{"compound": "RbBeCl3", "space_group": "C2/m", "system": "Ba substituting for Rb, 1 in 6", "method": "DFT (LDA)", "remark": "doubtful", "net spin moment of the cell [μB]": 0.169, "largest spin moment on one atom [μB]": 0.010}
{"compound": "Rb2PdH6", "space_group": "Fm-3m", "system": "Sr dopant on a Rb site (SrRb), 1/8 substitution", "method": "DFT-HSE06", "remark": "doubtful", "net spin moment of the cell [μB]": 0.250, "largest spin moment on one atom [μB]": 0.014}
{"compound": "Ga4Al2PAs5", "space_group": "Pm", "system": "neutral Al vacancy (VAl) (site 2 of 2), 24-atom supercell", "method": "DFT-HSE06", "remark": "doubtful", "net spin moment of the cell [μB]": 0.250, "largest spin moment on one atom [μB]": 0.078}
{"compound": "Li6CoO4", "space_group": "P4_2/nmc", "system": "N dopant on an O site (NO), 1/16 substitution", "method": "AM05+U", "net spin moment of the cell [μB]": 13, "largest spin moment on one atom [μB]": 2.827}